Calculated properties

Q: What does r²SCAN + Landauer transport give for the hcp Ti(0001) / hcp Ru(0001) junction (the lowest in energy of 3 small samples, listed from the bottom up, matched at 13:16 surface cells, strained by up to 1.1%, each crystal's close-packed rows turned from the last one's by 14°, with about 50% of the atoms exchanged at random between the two interfacial planes) (remark: this method missed its lab check on sharp joins of pure metals; the mixing is imposed, and needn't be stable; may not be converged)?
A: The areal resistance is 2.27 fΩ m², the 1 − T̄ for electrons incident from the lower Ti (T̄ = mean transmission probability) is 54.6 %, the mean reflection coefficient for electrons arriving from the top Ru layer is 82.2 % and the specific Landauer conductance (per unit area) is 0.3018 ×10¹⁵ S/m².

Q: What does r²SCAN+rVV10 give for polar orthorhombic HfO2 (space group 29) with a cation-site Ti fraction of 6.25% (clamped to the polar phase's (001) plane at -3% biaxial strain, in its own lowest orientation, one quasi-random Hf30Ti2O64 cell) (remark: not checked against measurements)?
A: The shortest edge length of the pseudo-cubic unit cell is 4.849 Å, the intermediate pseudocubic lattice constant is 5.065 Å and the longest pseudocubic lattice constant is 5.273 Å.

Task: estimate the harmonic transition-state theory on rev-vdW-DF2 result for the dissociation of adsorbed CH2C into adsorbed CHC and H on the Al/Co-terminated CoAl(110) surface (remark: this method missed its lab check on barriers).
Answer: log10(k_1/s⁻¹), forward step, T = 200 °C 5.2, log10(k_1/s⁻¹), forward step, T = 300 °C 6.7, log10(k_1/s⁻¹), forward step, T = 400 °C 7.7 and log10(k_rev/s⁻¹) at 300 °C, per site at unit coverages 5.5

Task: estimate the transition-state theory on rev-vdW-DF2 with r²SCAN+rVV10's prefactor result for an isolated Mo adatom on O-terminated TiN(111) (a full O monolayer in place of the next N layer) (remark: the same calculation in r2SCAN+rVV10 missed its lab check on barriers; an idealized termination).
Answer: site-to-site jump frequency per path along the easiest direction at 25 °C 1.2e-10 s⁻¹, site-to-site jump frequency per path along the easiest direction at 100 °C 5e-06 s⁻¹, site-to-site jump frequency per path along the easiest direction at 250 °C 0.94 s⁻¹ and site-to-site jump frequency per path along the easiest direction at 400 °C 790 s⁻¹

Q: What does HSE give for Ca on In's site in zinc-blende InP (F-43m) (charge -1)?
A: The isotropic on-site force constant of Ca is 7.1 eV/Å².

Q: What does r²SCAN on r²SCAN+rVV10 geometries give for a surface Rh atom (bonded to 9 Rh, and to Si of the adsorbate; 0.1 Å above the adsorbate-free surface's top heavy atom; one of 2 alike) beside intact adsorbed SiCl2 on bare Rh(111) slab (coverage 1.01 per nm²) (remark: at best metastable, as a reacted form is lower)?
A: The net Bader charge of the rhodium atom in the ground state is -0.41 e and the atoms-in-molecules (AIM) charge on Rh with the core vacancy present and its charge counted is -0.45 e.

Task: estimate the RPBE//rev-vdW-DF2 result for CH3CH2O* dissociation to CH3CHO* + H* at the (0001) surface of cobalt (remark: not checked against measurements).
Answer: reaction energy with each species adsorbed separately 0.53 eV

Task: estimate the transition-state theory on CCSD(T)//PBE0-D3(BJ) result for the gas-phase reaction BCl3 + H2S → BCl2(SH) + HCl (remark: not checked against measurements; the barrier from the reactants' complex may be much higher).
Answer: log10(k_obs/s⁻¹) under pseudo-first-order conditions, 100 Pa co-reactant, 200 °C -7.5, log10(k_obs/s⁻¹) under pseudo-first-order conditions, 100 Pa co-reactant, 300 °C -5.7 and log10(k_obs/s⁻¹) under pseudo-first-order conditions, 100 Pa co-reactant, 400 °C -4.3

Q: What does r²SCAN+rVV10 give for a freestanding (110)-oriented monoclinic Hf0.5Zr0.5O2 (P21/c) thin film with a thickness of 4 cation layers (Hf and Zr in alternate planes, bare) (remark: not checked against measurements)?
A: The mean Bader charge of the cations in cation layer 1, counted inward from the surface and averaged over the two faces is 2.58 e and the mean Bader charge of the cations in cation layer 2, counted inward from the surface and averaged over the two faces is 2.63 e.

Q: What does r²SCAN+rVV10 give for the ligand transfer F* + SiHCl(CH3)2 → Cl* + SiHF(CH3)2, which hands Cl to a top Ga atom (originally bonded to 5 F) on GaF3(01-12) slab at its fivefold-coordinated site (2.01 nm² cell)?
A: The transition-state Bader charge of the reacting Ga atom is 2.14 e, the transition-state Bader charge of the reacting F atom is -0.82 e, the transition-state Bader charge of the reacting Si atom is 2.90 e and the transition-state Bader charge of the reacting Cl atom is -0.60 e.

Task: estimate the scalar-relativistic r²SCAN result for an isolated neutral Mo–Pd atom pair (lowest electronic state found, relative to the separate atoms) (remark: not checked against measurements).
Answer: E_int at R = 0.3 Å 11328.1 eV, E_int at R = 0.35 Å 7784.6 eV, E_int at R = 0.4 Å 5389.5 eV, E_int at R = 0.45 Å 3808.1 eV, E_int at R = 0.5 Å 2783.1 eV and E_int at R = 0.6 Å 1589.9 eV

Q: What does GGA-PBEsol give for W on the Cu site at the (101)[010] symmetric tilt grain boundary in θ-CuAl2 (one solute atom per 0.92 nm²) (remark: not checked against measurements; a lower structure of the clean boundary exists)?
A: The Rice-Wang change in work of separation per solute atom, solute at its most stable site on either fracture surface (negative if embrittling) is 0.04 eV.

Q: What does r²SCAN give for an O atom (bonded to 1 In and 3 Zn; 3.37 Å from the defect) at interstitial H (charge -1; as H on metal; nearest metals Zn at 1.7 Å, Ga at 1.7 Å, Zn at 2.9 Å, Zn at 3.0 Å and In at 3.3 Å) in amorphous indium gallium zinc oxide with an atomic ratio of In:Ga:Zn = 1:1:2 (remark: such values missed their lab check; a learned potential made the glass; usually not the lowest form at this charge; includes a lasting rearrangement of the glass; the sign means little, as η is near 1)?
A: The ¹⁷O quadrupolar coupling constant C_Q is -2.09 MHz and the asymmetry η_Q of the quadrupole coupling tensor is 0.96.

Q: What does PBE0-D3(BJ) on r²SCAN+rVV10 geometries give for one CO molecule in P2O5-SiO2 glass with an atomic ratio Si:P of 8:1 (model composition Si32P4O74) (remark: not checked against measurements; the glass is a bond-switching model)?
A: The solution energy at the most stable site (relative to the free gas, negative if bound, median of 5 cells) is -0.30 eV.

Q: What does HSE06 on r²SCAN geometries give for an O atom (bonded to 2 In, 1 Ga and 1 Zn at 1.88 to 2.35 Å) in amorphous indium gallium zinc oxide with an atomic ratio of In:Ga:Zn = 2:2:1 (defect-free, quenched sample 2) (remark: such values missed their lab check; a learned potential made the glass)?
A: The ¹⁷O quadrupolar coupling constant C_Q is 3.00 MHz.

Task: estimate the PBEsol (partly with r²SCAN force constants) + T-matrix and Boltzmann transport result for a C dopant on a Hf site (C_Hf) in monoclinic hafnium oxide (P21/c) (neutral, C relaxed off the site, like an interstitial beside a vacancy, 1e20 defects/cm³, averaged over directions) (remark: the same calculation in r2SCAN missed its lab check; the host's anharmonic force constants fit less well than usual).
Answer: LTC at 300 K with the defect modelled solely by its mass difference ΔM 12.2 W m-1 K-1 and κ_L (300 K, defect IFC perturbation only) 8.99 W m-1 K-1

Task: estimate the ωB97X-D3(BJ) result for gaseous Zn(OtBu)2 (name: bis(tert-butoxo)zinc).
Answer: zero-point energy 6.859 eV

Q: What does HSE06 ΔSCF on r²SCAN geometries give for an In atom (with a share of the trapped electrons; neighbours O at 2.11, 2.12 and 2.13 Å; nearest metal In at 2.68 Å; 2.64 Å from the defect) at an O vacancy holding one H (charge -1; as H on metal; the missing O was bonded to 1 In, 1 Ga and 1 Zn; nearest metals Ga at 1.8 Å, Zn at 1.9 Å, In at 2.6 Å, Ga at 2.8 Å and Ga at 3.4 Å) in low-density a-InGaZnO4 (ρ = 5.53 g/cm³) (remark: not checked against measurements; a learned potential made the glass; metals trap two of the electrons, and in HSE06 such forms are almost never as stable as charge +1; without the cell's charged background, about 0.2 eV higher per unit of positive charge)?
A: The In 3d core-level binding energy shift relative to the In average in the defect-free film is 0.07 eV.

Q: What does r²SCAN+rVV10 give for the reaction C2H2(g) → C2H2* (addition to dangling bonds; one C atom bonds to each site) at two top atoms that surface each other across a trough (bare Si and bare C) on 4H-SiC(11-20), otherwise H-terminated (1.07 nm² cell) (remark: not checked against measurements)?
A: The product energy referenced to the separated reactants is -4.84 eV.

Q: What does DD-RSH-CAM give for substitutional Cl (Cl_C) in diamond (carbon) (remark: a charge may not be stable)?
A: The ε(3+/2+) − E_v is 0.11 eV, the E_c − ε(3+/2+) is 5.45 eV, the ε(-/2-) − E_v is 5.42 eV and the E_c − ε(-/2-) is 0.14 eV.

Task: estimate the r²SCAN ΔSCF on r²SCAN+rVV10 geometries result for a Hf atom (in HfI3; bonded to 3 I, and to 3 N of the surface) of reacted HfI4 (split into HfI3 (on N) and I (on Si)) on amorphous Si3N4 with 4.3 NH2 and 4.3 NH per nm² (coverage 0.86 per nm²) (remark: not checked against measurements; one small patch, and a learned potential made the glass; the surface is metastable, as it has a lower form; other products may be lower; less sure for a transition metal in a compound).
Answer: hafnium 4f7/2 core-electron binding energy shift (ΔCEBE) from Hf bonded to 4 I in gaseous HfI4 -2.99 eV, initial-state term of ΔE_B(Hf 4f7/2) relative to Hf attached to 4 I in HfI4 gas -2.06 eV and screening term in ΔE_B(Hf 4f7/2) relative to Hf bound to 4 I in HfI4(g) -0.93 eV

Task: estimate the optB88-vdW//rev-vdW-DF2 result for MoO2/β-Mo2N(001) (mixed Mo/N termination) (remark: the same calculation in rev-vdW-DF2 missed its lab check on binding energies).
Answer: harmonic Gibbs free energy of adsorption at 10 Pa and 200 °C -4.79 eV, harmonic Gibbs free energy of adsorption at 10 Pa and 300 °C -4.49 eV and harmonic Gibbs free energy of adsorption at 10 Pa and 400 °C -4.20 eV

Q: What does rev-vdW-DF2 give for Ta(NtBu)(NEt2)3 adsorbed on W(110), with half a layer of O in threefold hollows (2×1) (coverage 0.59 per nm², intact) (remark: not checked against measurements)?
A: The binding energy to the surface (negative if bound) is -1.27 eV.

Q: What does r²SCAN ΔSCF on r²SCAN+rVV10 geometries give for a C atom (bonded to 2 H, C and S) of intact adsorbed BuSH on p(2×1)-O/Mo(110) (0.5 ML, threefold hollow) (coverage 0.89 per nm²) (remark: its lab check passed, but had no case like this; at best metastable, as a reacted form is lower)?
A: The E_B(C 1s) (E_F = 0, calibrated to one experimental line) is 285.28 eV.

Q: What does PBEsol on HSE06 geometries give for As on Si's site next to B on Si's site in α-quartz SiO2 (P3221) (charge +1, spin 1/2, about C1 symmetry, nucleus: O with 2 Si at 1.61 to 1.63 Å, 4.72 Å from the atom with the most spin) (remark: HSE06, which gave the structure, may spread the hole too far)?
A: The ¹⁷O isotropic hyperfine coupling constant is -5.13 MHz, the b(¹⁷O) in A∥ = a + 2b is -3.09 MHz, the ¹⁷O quadrupole coupling constant is -5.23 MHz and the net spin within the atom's Voronoi cell is 0.019 electrons.

Q: What does ωB97M-V/SMD//B3LYP-D4 with no outer waters give for the aqueous conversion of [LaF(H2O)8]²⁺ (capped square antiprismatic, singlet) to [LaF(H2O)6]²⁺ (capped trigonal prismatic, singlet) (balanced by liquid water) (remark: not checked against measurements)?
A: The ΔG⦵ at 25 °C is -5.2 kJ mol⁻¹.

Task: estimate the r²SCAN result for interstitial H in a stack of monoclinic HfO2(010) between W(110) electrodes with 5.6 more O per nm² (3.3 Å inside the electrode from interface 1, 9.4×10¹³ per cm²) (remark: one site in one model; only its sign was checked against measurements).
Answer: electron Schottky barrier shift (positive if the effective work function rises) 0.00 eV

Task: estimate the CCSD(T)//ωB97X-D3(BJ) result for the reaction RuCl2(OH)(g) + e⁻ → RuCl2(g) + OH⁻(g) (remark: not checked against measurements; a ground state's spin is unsure).
Answer: thermochemical reaction threshold ΔE(0 K) 0.68 eV

Task: estimate the GGA-PBEsol result for wurtzite Al0.67Sc0.33N with La on 16.7% of the cation sites ((0001) film at -1% biaxial strain, one quasi-random Al24Sc16La8N48 cell) (remark: not checked against measurements).
Answer: a lattice parameter 3.385 Å and lattice parameter c 5.193 Å

Task: estimate the dielectric-dependent range-separated hybrid r²SCAN result for free-standing 2H-phase MoS2 monolayer with one S atom replaced by N2.
Answer: most stable charge state for E_F at midgap 0.00 e, highest thermodynamically stable charge state 1 e and lowest stable charge state -1 e

Task: estimate the r²SCAN result for the 12 O atoms (those within 4 Å of the defect) at an O vacancy (charge 0; the missing O was bonded to 1 Ga and 3 Zn; nearest metals Zn at 1.5 Å, Zn at 1.6 Å, Zn at 1.9 Å, Ga at 2.6 Å and Zn at 3.1 Å) in amorphous indium gallium zinc oxide with an atomic ratio of In:Ga:Zn = 1:3:6 (remark: not checked against measurements; a learned potential made the glass; includes a lasting rearrangement of the glass).
Answer: mean O 1s ΔBE (initial state, same atoms, defective minus defect-free) -0.01 eV

Q: What does GGA-PBEsol give for monoclinic P21/c ZrO2 with 6.25% cation-site In doping and 1.56% of O sites vacant for charge compensation (clamped to the polar phase's (001) plane at 0% biaxial strain, in its own lowest orientation, one quasi-random Zr30In2O63 cell) (remark: not checked against measurements)?
A: The shortest edge length of the pseudo-cubic unit cell is 5.060 Å, the intermediate pseudocubic lattice constant is 5.257 Å and the longest pseudocubic lattice constant is 5.297 Å.